Computed values

1. Sb3AlAs2P2 [Pmm2], 1 + 1 superlattice: MACE-MPA-0 (machine-learned potential) bulk modulus B0 44 GPa
2. Ti₂TaNbCu₂Ru₂ [Pmm2], (2,2) superlattice: MACE-MPA-0 (machine-learned potential) bulk modulus B0 174 GPa
3. FeCoPdPtB₄ [P1], (2,2) superlattice: SevenNet-0 (machine-learned potential) (remark: doubtful: it relaxed to a cell whose proportions differ from the given one's by over 8%) bulk modulus B0 210 GPa
4. NbCoPtAl [Pmmm]: MACE-MPA-0 (machine-learned potential) bulk modulus B0 198 GPa
5. HfSeS [P3m1], (1,1) superlattice: PET-OMAD-S+D3(BJ) (machine-learned potential) bulk modulus B0 45 GPa
6. MoWB₈ [Pmmn], (2,2) superlattice: PET-MAD-S 1.6 (machine-learned potential) bulk modulus B0 293 GPa
7. CsLuSeS [P2/m], 1 + 1 superlattice: SevenNet-l3i5 (machine-learned potential) bulk modulus B0 39 GPa
8. Li4Hf2TaV [Pmm2], 1 + 1 superlattice: PET-OMAD-S (machine-learned potential) bulk modulus B0 62 GPa